Calculated properties

ordered Sn₀.₅Ge₀.₂Si₀.₃ (space group Imm2, No. 44), biaxially strained by -2.4% in the (100) plane
functional: MACE-MPA-0 (machine-learned potential)
volume per atom: 27 Å³/atom

TiGe (space group Immm, No. 71)
functional: r2SCAN
volume per atom: 18 Å³/atom

Nb₂As (space group I4/mmm, No. 139)
functional: PET-OMat-S (machine-learned potential)
volume per atom: 18 Å³/atom

Be2MgCdSe4 (space group I-4)
functional: HISS
volume per atom: 21 Å³/atom